Simulation summary

| compound | method | adatom diffusion barrier on a flat terrace [eV] | barrier for diffusion down a step [eV] | log₁₀ of the island number density in cm⁻² | relative exposed seed area (1 ML deposited) [%] | fraction of atoms intermixed into the seed by exchange [%] |
|---|---|---|---|---|---|---|
| Pd/Pd(100) (ε = +2%, T = 370 K, F = 0.02 ML/s) | VASP (PBE) | 0.761 | 0.899 | 12.86 | 29.9 | 0.0 |
| gold deposited at 0.01 monolayers per second on the (100) surface of palladium held at 300 K and −2% strain | VASP (PBE) | 0.552 | 0.488 | 12.47 | 3.53 | 0.0 |